Computed values

Task: estimate the rev-vdW-DF2 result for the surface reaction SiH₂Cl₂* → SiHCl₂* + H* on silicon-terminated tetragonal WSi₂(112) precovered with 9.6 CO/nm² (in-plane cell area 1.24 nm²) (remark: this method missed its lab check on clean surfaces' barriers; the layer has a lower arrangement that the search missed; the surface itself rearranges; counts from the reactant's rearranged layer; the top may be too high, as its layer is in a higher form than the reactant's; the search may have missed a lower arrangement of the layer; may include a further rebuilding of the surface; the layer is metastable; only an estimate, as no saddle converged).
Answer: energy of the transition state relative to the gas-phase reactant 1.27 eV

Task: estimate the detailed balance with unit sticking on optB88-vdW//rev-vdW-DF2 result for Al(N(CH3)2)2(iPr-amd) adsorbed on Al/Cu-terminated η2-CuAl(001) (axes b < c < a) (iPr-amd: N,N'-diisopropylacetamidinate) (remark: the same calculation in rev-vdW-DF2 missed its lab check on binding energies).
Answer: log10 of the desorption rate constant in s⁻¹ (200 °C) -6.1, log10 of the desorption rate constant in s⁻¹ (300 °C) -1.2 and log10 of the desorption rate constant in s⁻¹ (400 °C) 2.2

Task: estimate the r2SCAN ΔSCF result for a vacancy of O next to interstitial H in HfSiO4 [I41/amd] (charge -1, atom: Si with 3 O at 1.68 to 1.71 Å, 1.4 Å from the defect) (remark: such values missed their lab check; the frozen core may make Si's shifts 10 to 20% too large).
Answer: core-level Si 2p binding-energy shift (relative to the perfect crystal) -1.88 eV, initial-state part of the Si 2p shift (relative to the perfect crystal) -1.10 eV and final-state (screening) part of the Si 2p shift (relative to the perfect crystal) -0.78 eV

Task: estimate the binary-encounter-Bethe (BEB) theory on G0W0 levels//ωB97X-D3(BJ) result for gaseous Al(iBu)3 (name: triisobutylaluminium (TIBA)) (remark: not checked against measurements).
Answer: total electron-impact ionization cross section at 10 eV 0.288 Å², total electron-impact ionization cross section at 12 eV 1.25 Å², total electron-impact ionization cross section at 15 eV 5.57 Å², total electron-impact ionization cross section at 20 eV 14.9 Å², total electron-impact ionization cross section at 30 eV 28.0 Å² and total electron-impact ionization cross section at 50 eV 38.0 Å²

Task: estimate the r2SCAN+rVV10//rev-vdW-DF2 result for atomic Zn on Zn-precovered Mo(110) (14.3 Zn/nm²) (in-plane cell area 1.75 nm²) (remark: the same calculation in rev-vdW-DF2 missed its lab check on clean surfaces; the clean surface's cell may differ in width).
Answer: change in adsorption energy from the clean surface (positive if weaker) 0.84 eV

Task: estimate the r²SCAN result for an O atom (bonded to 2 In and 2 Zn; 2.96 Å from the defect) at interstitial H (charge -1; as a hydroxyl; nearest metals Zn at 2.4 Å, Zn at 2.6 Å, In at 2.7 Å, In at 2.8 Å and In at 2.8 Å) in amorphous In-Zn-O with In:Zn = 2:1 (remark: not checked against measurements; a learned potential made the glass; it may ionize in a larger cell; metals trap two of the electrons, and in HSE06 such forms are almost never as stable as charge +1; without the cell's charged background, about 0.2 eV higher per unit of positive charge; with the core hole its sign may differ).
Answer: initial-state O 1s binding-energy shift (relative to its element's mean in the defect-free film) 0.12 eV and initial-state O 1s binding-energy shift (relative to the same atom without the defect) 0.10 eV

Task: estimate the DD-RSH-CAM result for Cu replacing Bi in rhombohedral dibismuth triselenide (remark: a further charge may be stable; this method missed its lab check).
Answer: highest stable charge 0.00 e and lowest stable charge -2 e

Q: What does RPBE give for silver atom replacing aluminum at the Σ3 [11̄0](111) symmetric tilt grain boundary in RuAl of CsCl type (solute coverage of one atom per 0.62 nm²) (remark: not checked against measurements)?
A: The segregation energy from a substitutional site in bulk RuAl (negative if bound) (most stable site) is -1.20 eV.

Task: estimate the transition-state theory with Eckart tunneling on r2SCAN-D4//ωB97X-D3(BJ) result for the ligand-exchange pathway from WCl₆ + GeH₄ to WHCl₅ + GeH₃Cl in the gas phase (remark: not checked against measurements; part of the path wasn't followed, so the barrier may be higher).
Answer: log10 of the rate constant in cm³ molecule⁻¹ s⁻¹ (100 °C, high-pressure limit) -29.1, log10 of the rate constant in cm³ molecule⁻¹ s⁻¹ (200 °C, high-pressure limit) -25.6, log10 of the rate constant in cm³ molecule⁻¹ s⁻¹ (300 °C, high-pressure limit) -23.2 and log10 of the rate constant in cm³ molecule⁻¹ s⁻¹ (400 °C, high-pressure limit) -21.6

Q: What does r2SCAN + one-dimensional multiphonon theory with HSE06 coupling give for a vacancy on the N sublattice in cubic boron nitride (net spin moment: 1 μB for charge 0, 0 μB for charge -1) (remark: a lower electronic state was found; from an extrapolated curve; other routes probably dominate; such values missed their lab check badly, and real capture can be far faster)?
A: The direct multiphonon capture cross-section at 300 K (hole capture at charge -1) is 1.5e-20 cm².

Q: What does r2SCAN+rVV10 give for the band of the antisymmetric Si-N stretch of NH bonded to two Si (mixed with the Si-N stretch of NH2 bonded to Si; 3 modes per cell) on amorphous Si2N2O with 1.7 NH2, 3.4 OH and 3.4 NH per nm² (1.2 nm² cell) (remark: such values missed their lab check in r2SCAN+rVV10; one small patch, and a learned potential made the glass)?
A: The harmonic wavenumber (intensity-weighted mean) is 901 cm-1.

Task: estimate the r²SCAN result for an O atom (bonded to 1 In, 1 Ga and 1 Zn; 3.14 Å from the defect) at interstitial H (charge -1; as H on metal; nearest metals Zn at 1.6 Å, Zn at 1.8 Å, Zn at 3.0 Å, Zn at 3.6 Å and Ga at 3.7 Å) in non-crystalline In–Ga–Zn oxide with [In]:[Ga]:[Zn] = 3:1:2 (remark: not checked against measurements; a learned potential made the glass; usually not the lowest form at this charge; includes a lasting rearrangement of the glass; without the cell's charged background, about 0.2 eV higher per unit of positive charge; with the core hole its sign may differ).
Answer: initial-state O 1s binding-energy shift (relative to its element's mean in the defect-free film) -0.40 eV and initial-state O 1s binding-energy shift (relative to the same atom without the defect) 0.10 eV

Q: What does HSE06 ΔSCF on r2SCAN+rVV10 geometries give for a surface O atom (bonded to 2 Ta, and to Zr of the adsorbate; 1.7 Å below the adsorbate-free surface's top heavy atom) beside the adsorbed product of the step O-Zr(NMe2)3* + H2O → O-Zr(NMe2)2(OH)* + HNMe2 (earlier: Zr(NMe2)4 binds at O-H and loses NMe2 as HNMe2) on a-Ta₂O₅ with OH coverage of 4.7 nm⁻² (coverage 0.79 × 10¹⁴ cm⁻²) (remark: its lab check passed, but had no case like this; one small patch, and a learned potential made the glass; the surface is metastable, as it has a lower form; one NMe2 had taken a further hydrogen beforehand, which the equation doesn't show; the product may have lower forms)?
A: The core-level O 1s binding energy (from the vacuum level of the adsorbate-free surface, calibrated to one measured line) is 535.25 eV and the core-level O 1s binding-energy shift (relative to the substrate's own line) is -0.07 eV.

Task: estimate the HSE result for W replacing Ti in rutile titanium(IV) oxide (charge 0, spin 1, about Cs symmetry, nucleus: O with 2 Ti at 1.96 to 2.02 Å and 1 W at 1.98 Å, 3.47 Å from the atom with the most spin, mean of 2 alike).
Answer: isotropic ¹⁷O hyperfine coupling a 0.93 MHz, axial ¹⁷O hyperfine coupling b (A∥ = a + 2b) -3.31 MHz, quadrupole coupling eQVzz/h of ¹⁷O -1.73 MHz, field-gradient asymmetry η 0.89, net spin on the atom (in its Voronoi cell) 0.047 electrons and net p spin on the atom (in its PAW sphere) 0.013 electrons

Q: What does r²SCAN give for an O atom (bonded to 1 In and 3 Zn; 3.81 Å from the defect) at interstitial H (charge +1; as a hydroxyl; nearest metals Zn at 2.4 Å, Zn at 2.4 Å, In at 2.6 Å, Ga at 2.7 Å and In at 2.9 Å) in amorphous In-Ga-Zn oxide (In:Ga:Zn = 5:1:6) (remark: not checked against measurements; a learned potential made the glass; without the cell's charged background, about 0.2 eV higher per unit of positive charge; with the core hole its sign may differ)?
A: The initial-state O 1s binding-energy shift (relative to its element's mean in the defect-free film) is 0.24 eV and the initial-state O 1s binding-energy shift (relative to the same atom without the defect) is 0.11 eV.

Q: What does GGA-PBEsol give for sphalerite-type ZnO with S on 4.17% of the anion positions (supercell of Zn₄₈O₄₆S₂, σij = 0 for all components) (remark: not checked against measurements)?
A: The energy relative to the wurtzite phase is 13.5 meV per formula unit.

Q: What does r2SCAN+rVV10 give for the reaction Ni(CO)4 → Ni(CO)3* + CO* (dissociative adsorption) on adsorbate-free Al(111) (A = 1.10 nm² per surface cell) (remark: this method missed its lab check on barriers; the saddle may be that of another motion)?
A: The activation barrier (from an intermediate) is 0.17 eV, the transition-state energy (relative to the separated reactants) is -0.34 eV, the reverse barrier is 0.49 eV and the overall barrier (largest rise from any state to a later one) is 0.17 eV.

Task: estimate the r2SCAN with semicore states result for an In atom (bonded to 6 O at 2.10 to 2.44 Å) in non-crystalline In–Ga–Zn oxide with [In]:[Ga]:[Zn] = 4:1:1 (pristine, quenched model 6) (remark: such values missed their lab check, which had only other elements; a learned potential made the glass).
Answer: quadrupole coupling C_Q of ¹¹⁵In -130 MHz

Task: estimate the rev-vdW-DF2 result for 3-atom Pd cluster on H-covered Si(100)-(2×1), each dimer atom bearing one H (lowest energy found, reactions with the surface allowed) (remark: the same calculation in r2SCAN+rVV10 missed its lab check; an atom lies within the surface; it reacts with the surface, and a lower structure may well be missing).
Answer: binding energy per atom against isolated adatoms (positive if bound) 0.08 eV, energy per atom relative to the bulk metal 0.36 eV and binding energy per atom against free atoms (positive if bound) 3.67 eV

Q: What does r2SCAN on r2SCAN+rVV10 geometries give for one NO molecule in amorphous-phase As₂Se₃ (at the migration bottleneck of one glass model, centred 2.4 Å from the nearest atom before gas insertion, tightest contact 2.61 Å from guest N to host Se) (remark: not checked against measurements; a learned potential made the glass; the search can miss sites where the gas takes an electron or reacts)?
A: The barrier to permeation (highest point of the easiest path through the glass, relative to the free gas) is 0.70 eV and the barrier to diffusion (highest point of the easiest path through the glass, relative to the lowest site) is 0.79 eV.

Task: estimate the CCSD(T)//ωB97X-D3(BJ) result for the dissociation of gaseous PtCl₂(CO)₂ into PtCl₂(CO) and CO (remark: not checked against measurements).
Answer: bond dissociation energy at 0 K 1.77 eV

Task: estimate the HSE06 on r2SCAN geometries result for BP (space group F-43m) doped with Cd to 1.3×10²¹ cm⁻³ (3.12% substitution of B) (neutral dopants on a regular lattice, r2SCAN cell of the dopant-free crystal, SOC off) (remark: not checked against measurements; its carriers are neither clearly free nor bound; the valence band edge is ill-defined).
Answer: shift on doping of the lowest level into which the valence band edge splits -0.732 eV, spectral weight of the lowest level into which the valence band edge splits 37 %, shift on doping of the second-lowest level into which the valence band edge splits 0.535 eV and spectral weight of the second-lowest level into which the valence band edge splits 58 %

Task: estimate the HISS result for an As-vacancy defect close to the Al₂O₃-on-GaAs(001) interface (GaAs termination: Ga) (GaAs side, 1.7 Å from interface 1, i.e. the upper (001) face of GaAs with cation termination meeting Al₂O₃) (remark: one site in one model; a metastable level in HSE06; the defect moves or rebonds away from this site; includes a wider rearrangement of the stack; a lower state of another sort isn't counted; the same calculation in HSE06 missed its lab check).
Answer: transition level above valence band of GaAs (+1/0) 1.10 eV

Task: estimate the HSE06 on r2SCAN geometries result for a Ga atom (neighbours O at 1.84 and 1.92 Å; H at 1.63 Å; nearest metal In at 2.88 Å; 1.63 Å from the defect) with the most spin in its sphere at an O vacancy holding one H (charge 0; as H on metal; the missing O was bonded to 3 In and 1 Ga; nearest metals Ga at 1.7 Å, In at 2.2 Å, In at 2.7 Å, In at 2.8 Å and Ga at 3.5 Å) in amorphous In-Ga-O with In:Ga = 1:1 (remark: a learned potential made the glass; this form is never the stable one in HSE06).
Answer: net s spin on the atom (in its PAW sphere) 0.113 electrons, net p spin on the atom (in its PAW sphere) 0.121 electrons and net d spin on the atom (in its PAW sphere) 0.009 electrons

Q: What does HSE06 on r2SCAN geometries give for a Zn atom (bonded to 4 O; 3.27 Å from the defect) at an O vacancy (charge 0; the missing O was bonded to 1 In, 1 Ga and 1 Zn; nearest metals Ga at 1.7 Å, Zn at 1.7 Å, In at 2.2 Å, In at 3.0 Å and Zn at 3.3 Å) in non-crystalline In–Ga–Zn oxide with [In]:[Ga]:[Zn] = 2:1:3 (remark: such values missed their lab check; a learned potential made the glass)?
A: The quadrupole coupling C_Q of ⁶⁷Zn is 23.2 MHz.

Q: What does r2SCAN on r2SCAN+rVV10 geometries give for a surface O atom (bonded to H and Ga, and to Ti of the adsorbate; accepting an H bond from O, donating an H bond to O; 0.6 Å below the adsorbate-free surface's top heavy atom) beside the adsorbed product of the step O-H* + Ti(NMe2)4 → O-Ti(NMe2)3* + HNMe2 on β-phase Ga₂O₃ (010) facet with a hydroxyl layer of 5.8 terminally bound and 5.8 bridge-bonded OH per nm² (coverage 0.73 × 10¹⁴ cm⁻²) (remark: the product may have lower forms)?
A: The Bader charge of O (ground state) is -1.30 e and the Bader charge of O (with the core hole, counting its charge) is -1.02 e.

Q: What does B2GP-PLYP-D3(BJ)//ωB97X-D3(BJ) give for the gas-phase dissociative ionization e⁻ + PMe2(NEtMe) → PMe(NEtMe)⁺ + CH3 + 2 e⁻ (remark: not checked against measurements)?
A: The thermochemical threshold energy at 0 K is 8.92 eV.

Task: estimate the r2SCAN+rVV10 result for the reaction Si-O + H2 → Si-H + H-O of one molecule with one Si-O bond in Si₄₄O₆₆ model of amorphous SiOₓ with x = 1.5 (at one 1.65 Å bond picked for a low product, with the attacked Si bonded to 2 O and 2 Si, and the leaving O to 2 Si at an angle of 153° to the bond) (remark: not checked against measurements; the glass is a bond-switching model).
Answer: energy of the molecule beside the bond before it reacts (relative to the free gas and the empty glass) 0.04 eV

Q: What does transition-state theory on r2SCAN+rVV10 give for a single Sn adatom on clean AlN(101̄0) (remark: this method missed its lab check on barriers; assumes that the spin changes freely along the path)?
A: The rate per path of hopping in the second easiest direction (25 °C) is 1.6e-11 s⁻¹, the rate per path of hopping in the second easiest direction (100 °C) is 8.9e-07 s⁻¹, the rate per path of hopping in the second easiest direction (250 °C) is 0.24 s⁻¹ and the rate per path of hopping in the second easiest direction (400 °C) is 240 s⁻¹.

Task: estimate the HSE result for a vacancy on the O sublattice in zircon-type ZrSiO₄ (net spin moment: 1 μB for charge +1, 0 μB for charge 0) (remark: one charge is never the lowest (negative U); such barriers missed their lab check, and real ones can be far lower).
Answer: classical capture barrier from the configuration-coordinate curves (electron capture at charge +1) 0.93 eV, Marcus capture barrier (electron capture at charge +1) 0.75 eV, classical capture barrier from the configuration-coordinate curves (hole capture at charge 0) 0.55 eV and Marcus capture barrier (hole capture at charge 0) 0.50 eV

Q: What does HSE give for Os on Zr's site in monoclinic ZrO2 [P21/c] (charge +2, spin 1, about C1 symmetry, nucleus: O with 1 Os at 2.09 Å, 3 Zr at 2.23 to 2.34 Å and 2 O at 2.38 to 2.39 Å, 2.09 Å from the atom with the most spin)?
A: The principal ¹⁷O hyperfine value (smallest in size) is -0.95 MHz, the principal ¹⁷O hyperfine value (middle in size) is -4.01 MHz, the principal ¹⁷O hyperfine value (largest in size) is 8.32 MHz and the core-polarization part of the isotropic ¹⁷O hyperfine coupling is -0.80 MHz.

Task: estimate the HISS result for an N vacancy with added 2 H near the interface of Si2N2O on Si(001) (0.2 Å into the Si from interface 1) (remark: one site in one model; the defect moves or rebonds away from this site; the passivant doesn't stay bonded at the defect; not checked against measurements).
Answer: passivation reaction energy (negative if exothermic) exchanging atoms with H2 molecules (Fermi level at mid-gap of Si) -0.68 eV